r2SCAN+rVV10 predicts that orthorhombic dibismuth triselenide (metal: Li) has a reductive stability limit versus lithium metal of 1.85 V and a specific capacity for the first step of reduction by lithium of 61 mAh/g.